First-principles data

| Formula | Symmetry | System | Theory | Result |
|---|---|---|---|---|
| Ga2AlN2P | Imm2 | +1.5% biaxial strain parallel to (100), zero out-of-plane strain | MACE-MPA-0 (machine-learned potential) | strain energy 4.990 meV per atom; ⟨σ_∥⟩ (tension positive) 3.686 GPa |
| InAl2GaBAs5 | Cm | +2% biaxial strain in the (001) plane | PBEsol | strain energy 6.524 meV per atom; ⟨σ_∥⟩ (tension positive) 2.363 GPa |
| KSr2O6I | R-3 | +1.5% biaxial strain parallel to (11-20), zero out-of-plane strain | SevenNet-l3i5 (machine-learned potential) | strain energy 2.528 meV per atom; ⟨σ_∥⟩ (tension positive) 1.619 GPa |
| SrCa2As2 | P-3m1 | biaxially strained by -2.4% in the (0001) plane | PET-OMat-S (machine-learned potential) | strain energy 7.574 meV per atom; ⟨σ_∥⟩ (tension positive) -1.698 GPa |
| ScInAl2N4 | R-3m | -2.4% biaxial strain in the (0001) plane | r2SCAN | strain energy 22.20 meV per atom; ⟨σ_∥⟩ (tension positive) -14.93 GPa |
| β-NaFeO2-type zinc germanium nitride | - | +2.25% biaxial strain parallel to (001), zero out-of-plane strain | r2SCAN | strain energy 15.54 meV per atom; ⟨σ_∥⟩ (tension positive) 9.260 GPa |
| YSc3In2N6 | P3m1 | biaxially strained by +1.5% in the (10-10) plane | r²SCAN-L | strain energy 6.339 meV per atom; ⟨σ_∥⟩ (tension positive) 5.737 GPa |
| BeZnSeTe | Pmm2 | ε_[001] = +0.5%, uniaxial | PET-OMat-S+D3(BJ) (machine-learned potential) | strain energy 0.101 meV per atom; longitudinal stress in uniaxial tension (+) or compression (−) 0.299 GPa |